Computed values

compound, symmetry, system, functional, remark, ¹⁷⁷Hf HFC principal value A_ii (lowest in magnitude) [MHz], ¹⁷⁷Hf A-tensor eigenvalue of intermediate magnitude [MHz], hafnium-177 hyperfine interaction tensor eigenvalue farthest from zero [MHz]
m-hafnium(IV) oxide, -, "complex of nitrogen replacing oxygen and a lithium interstitial defect (N_O–Li_i), charge -1, spin 1/2, on the O site with 4 Hf at a mean 2.20 Å, about C1 symmetry, nucleus: Hf with 6 O at 2.07 to 2.30 Å, 1 N at 2.16 Å and 1 Li at 2.68 Å, 3.34 Å from the atom with the most spin", HSE06 hybrid DFT, "hardly checked against measurements for such a metal; this charge is never the stable one; the orbital term is left out, and may be large; the isotropic part lacks core polarization", -0.49, -14.2, -15.3
monoclinic zirconium(IV) oxide, -, "complex of hafnium replacing zirconium and an oxygen interstitial (Hf_Zr–O_i), charge -1, spin 1/2, about C1 symmetry, nucleus: Hf with 7 O at 2.05 to 2.26 Å, part of the defect, 3.23 Å from the atom with the most spin", HSE06 hybrid DFT, this charge is never the stable one; the isotropic part lacks core polarization, -10.1, -10.2, -11.3
β-trisilicon tetranitride, -, "complex of hafnium replacing silicon and a silicon antisite on the nitrogen site (Hf_Si–Si_N), charge -2, spin 1/2, on the N site with 3 Si at a mean 1.74 Å, about C1 symmetry, nucleus: Hf with 4 N at 2.07 to 2.93 Å, part of the defect, 2.78 Å from the atom with the most spin", HSE06 hybrid DFT, the isotropic part lacks core polarization, 56.0, 59.0, 83.0
hafnon (hafnium(IV) silicate), -, "copper replacing hafnium (Cu_Hf), charge -1, spin 1, about C2v symmetry, nucleus: Hf with 8 O at 2.12 to 2.29 Å, 3.45 Å from the atom with the most spin, mean of 2 alike", HSE06 hybrid DFT, hardly checked against measurements for such a metal; the isotropic part lacks core polarization, -3.28, -3.77, -3.88
hafnium zirconate (HfZrO4), "Pc, #7", "complex of lanthanum replacing zirconium and a hydrogen interstitial defect (La_Zr–H_i), polar orthorhombic phase, Hf and Zr in alternate (001) planes, charge -1, spin 1/2, about C1 symmetry, nucleus: Hf with 7 O at 2.04 to 2.25 Å, 3.46 Å from the atom with the most spin", HSE06 hybrid DFT, hardly checked against measurements for such a metal; this charge is never the stable one; the isotropic part lacks core polarization, 10.6, 11.6, 11.9
aluminium nitride (AlN), -, "complex of boron replacing aluminum and hafnium replacing aluminum (B_Al–Hf_Al), charge 0, spin 1/2, about C1 symmetry, nucleus: Hf with 5 N at 2.06 to 2.82 Å, part of the defect and with the most spin", HSE06 hybrid DFT, "hardly checked against measurements for such a metal; the orbital term is left out, and may be large; the isotropic part lacks core polarization", 45.3, 47.0, 80.1